Computed values

MnFe6 (space group C2/m), ε = +3% along [010], all other strain components zero
functional: MACE-MPA-0 (machine-learned potential)
remark: not the ground state
E_strained − E_unstrained: 5.593 meV/atom
tension-positive uniaxial stress: 5.191 GPa

TlCoCrO6 (space group P312)
functional: DFT-PBEsol
formation energy from the elements: -1.22 eV/atom

BaLaFeTaO6 (space group Cm)
functional: DFT-HSE06
total magnetic moment per atom: 0.40 μB per atom

Al2B3P4As (space group R3m), biaxial ε_∥ = -3%, (0001) plane
functional: SevenNet-l3i5 (machine-learned potential)
E_strained − E_unstrained: 17.00 meV/atom
average in-plane normal stress (+ tensile, − compressive): -6.283 GPa